formula & system & method & remark & result \\
\hline
amorphous In-Ga-Zn oxide (In:Ga:Zn = 3:1:1) & In atom (with a share of the trapped electrons; neighbours O at 2.22, 2.25, 2.29 and 2.44 Å; nearest metal Ga at 2.60 Å; 2.46 Å from the defect) at an O vacancy holding one H (charge -1; as H on metal; the missing O was bonded to 4 In; nearest metals In at 2.2 Å, In at 2.3 Å, In at 2.5 Å, In at 2.6 Å and Ga at 3.5 Å) & r2SCAN & such values missed their lab check, which had only other elements; a learned potential made the glass; it may ionize in a larger cell; metals trap two of the electrons, and in HSE06 such forms are almost never as stable as charge +1; the sign means little, as η is near 1 & quadrupole coupling C_Q of ¹¹⁵In -393 MHz; field-gradient asymmetry η 0.90 \\
amorphous In-Ga-Zn oxide (In:Ga:Zn = 2:1:1) & In atom (with a share of the trapped electrons; neighbours O at 2.12, 2.16, 2.29 and 2.34 Å; nearest metal In at 3.02 Å; 2.07 Å from the defect) at an O vacancy holding one H (charge -1; as H on metal; the missing O was bonded to 2 In and 1 Ga; nearest metals In at 2.0 Å, In at 2.1 Å, Ga at 2.1 Å, Zn at 2.7 Å and Zn at 3.2 Å) & LAK on r2SCAN geometries & such values missed their lab check, which had only other elements; a learned potential made the glass; it may ionize in a larger cell; metals trap two of the electrons, and in HSE06 such forms are almost never as stable as charge +1 & quadrupole coupling C_Q of ¹¹⁵In 250 MHz; field-gradient asymmetry η 0.49 \\
amorphous In-Ga oxide (In:Ga = 2:1) & In atom (bonded to 5 O and 1 H; to 6 O without the defect; 2.19 Å from the defect) at an O vacancy holding two H (charge +2; as one H on metal and a hydroxyl; the missing O was bonded to 2 In and 2 Ga; nearest metals Ga at 1.9 Å, In at 2.2 Å, In at 2.3 Å, Ga at 3.3 Å and Ga at 3.5 Å) & HSE06 on r2SCAN geometries & such values missed their lab check, which had only other elements; a learned potential made the glass & quadrupole coupling C_Q of ¹¹⁵In 312 MHz \\
amorphous InGaO_x (In/Ga = 3/1) & In atom (with a share of the trapped electrons; neighbours O at 2.04, 2.10, 2.12, 2.24 and 2.37 Å; nearest metal Ga at 3.12 Å; 2.25 Å from the defect) at an O vacancy (charge 0; the missing O was bonded to 2 In and 2 Ga; nearest metals Ga at 1.7 Å, In at 2.3 Å, Ga at 2.4 Å, In at 2.5 Å and Ga at 3.5 Å) & LAK on r2SCAN geometries & such values missed their lab check, which had only other elements; a learned potential made the glass; the structure isn't a minimum in HSE06; it may ionize in a larger cell & quadrupole coupling C_Q of ¹¹⁵In -291 MHz; field-gradient asymmetry η 0.37 \\
amorphous In-Ga-Zn oxide (In:Ga:Zn = 3:2:1) & In atom (bonded to 6 O at 2.12 to 2.26 Å), defect-free, quenched sample 4 & r2SCAN & such values missed their lab check, which had only other elements; a learned potential made the glass & quadrupole coupling C_Q of ¹¹⁵In 198 MHz; field-gradient asymmetry η 0.69 \\
amorphous multicomponent oxide with In, Ga and Zn cations in a mole ratio of 2:3:1 & In atom (bonded to 6 O at 2.09 to 2.32 Å), non-defective cell, melt-quench realization 3 & r2SCAN & such values missed their lab check, which had only other elements; a learned potential made the glass & quadrupole coupling C_Q of ¹¹⁵In 187 MHz; field-gradient asymmetry η 0.19 \\
amorphous In-Ga-Zn oxide (In:Ga:Zn = 2:1:3) & In atom (bonded to 6 O; 3.21 Å from the defect) at interstitial H (charge -1; as H on metal; nearest metals Zn at 1.7 Å, In at 1.8 Å, Zn at 2.7 Å, Zn at 2.8 Å and Zn at 3.0 Å) & r2SCAN & such values missed their lab check, which had only other elements; a learned potential made the glass; usually not the lowest form at this charge; includes a lasting rearrangement of the glass & quadrupole coupling C_Q of ¹¹⁵In 89 MHz; field-gradient asymmetry η 0.41 \\
amorphous InZnO_x (In/Zn = 2/1) & In atom (bonded to 4 O; to 5 O without the defect; 2.37 Å from the defect) at an O vacancy (charge +2; the missing O was bonded to 4 In and 1 Zn; nearest metals Zn at 2.3 Å, In at 2.4 Å, In at 2.4 Å, In at 2.5 Å and In at 2.8 Å) & LAK on r2SCAN geometries & such values missed their lab check, which had only other elements; a learned potential made the glass; includes a lasting rearrangement of the glass; the sign means little, as η is near 1 & quadrupole coupling C_Q of ¹¹⁵In 270 MHz \\
amorphous InZnO_x (In/Zn = 5/1) & In atom (bonded to 5 O; 3.60 Å from the defect) at interstitial H (charge -1; as a hydroxyl; nearest metals Zn at 2.3 Å, Zn at 2.6 Å, In at 2.7 Å, In at 2.7 Å and In at 3.0 Å) & LAK on r2SCAN geometries & such values missed their lab check, which had only other elements; a learned potential made the glass; it may ionize in a larger cell; metals trap two of the electrons, and in HSE06 such forms are almost never as stable as charge +1; includes a lasting rearrangement of the glass & quadrupole coupling C_Q of ¹¹⁵In 146 MHz \\
amorphous In-Zn oxide (In:Zn = 1:1) & In atom (with a share of the trapped electrons; neighbours O at 2.14, 2.15 and 2.20 Å; nearest metal Zn at 2.71 Å; 1.45 Å from the defect) at an O vacancy (charge 0; the missing O was bonded to 1 In and 3 Zn; nearest metals In at 1.5 Å, Zn at 1.9 Å, Zn at 2.2 Å, Zn at 2.9 Å and Zn at 3.3 Å) & HSE06 on r2SCAN geometries & such values missed their lab check, which had only other elements; a learned potential made the glass & quadrupole coupling C_Q of ¹¹⁵In -306 MHz; field-gradient asymmetry η 0.74 \\
amorphous-phase InGaZnO$_{4}$ & In atom (bonded to 5 O; to 6 O without the defect; 2.13 Å from the defect) at an O vacancy (charge +2; the missing O was bonded to 3 In; nearest metals In at 2.1 Å, In at 2.2 Å, In at 2.4 Å, Ga at 3.2 Å and In at 3.3 Å) & LAK on r2SCAN geometries & such values missed their lab check, which had only other elements; a learned potential made the glass & quadrupole coupling C_Q of ¹¹⁵In -170 MHz \\
amorphous InGaO_x (In/Ga = 1/2) & In atom (bonded to 6 O at 2.08 to 2.38 Å), non-defective cell, melt-quench realization 8 & r2SCAN & such values missed their lab check, which had only other elements; a learned potential made the glass & quadrupole coupling C_Q of ¹¹⁵In 197 MHz; field-gradient asymmetry η 0.87 \\
amorphous In-Zn oxide (In:Zn = 1:2) & In atom (with a share of the trapped electrons; neighbours O at 2.09, 2.09, 2.10 and 2.20 Å; nearest metal In at 2.79 Å; 5.31 Å from the defect) at interstitial H (charge -1; as a hydroxyl; nearest metals Zn at 2.3 Å, Zn at 2.4 Å, In at 2.8 Å, Zn at 3.0 Å and In at 3.0 Å) & LAK on r2SCAN geometries & such values missed their lab check, which had only other elements; a learned potential made the glass; it may ionize in a larger cell; metals trap two of the electrons, and in HSE06 such forms are almost never as stable as charge +1 & quadrupole coupling C_Q of ¹¹⁵In 307 MHz; field-gradient asymmetry η 0.29 \\